First-principles data

Crystal  Space group  Case  Method  Result
Ag2PbGeO4  P-6m2, No. 187  -  r2SCAN  direction-averaged hole mass mh (harmonic mean) 1.176 m_e
CoNiGeSi  Pm, No. 6  (001) biaxial strain, ε∥ = +1%, ε⊥ = 0  MACE-MPA-0 (machine-learned potential)  strain energy per atom 2.860 meV per atom; average of the two in-plane principal stresses (tension taken as positive) 3.547 GPa
Rb2Mn3O4  C2/c, No. 15  -  PBE+U  V/N 17 Å³ per atom
Ca3HfGeO7  I4mm, No. 107  lattice fixed to that of Sr3HfGeO7  HSE06  calculated band gap 3.9 eV